First-principles data

* interstitial O near the interface of amorphous Al2O3 on bixbyite In2O3(001), 1.9 Å into the amorphous Al2O3 from interface 2, bonded to 2 Al + 1 In at charge +2, bonded to 4 Al at charge -2: HSE06 (remark: one site in one model; the defect moves or rebonds away from this site; its depth differs with its charge; this method missed its lab check; includes rebonding) vertical level above valence band of bixbyite In2O3 (charge +1 to 0) 2.93 eV, E_rel (q: +1 → 0, after the vertical transition) 1.87 eV, mass-weighted atomic displacement on charge capture or emission, ΔQ (+1/0) 19.0 amu^½ Å